formula; space group; case; theory; remark; net spin on all the In atoms [electrons]; net spin on all the O atoms [electrons]; net spin on all the P atoms [electrons]; net spin on all the Si atoms [electrons]
zinc-blende InP; F-43m; O on P's site next to Si on In's site, charge +1, spin 1/2, about Cs symmetry; DD-PBE0 on HSE06 geometries; this charge is never the stable one; 0.55; 0.08; 0.35; 0.01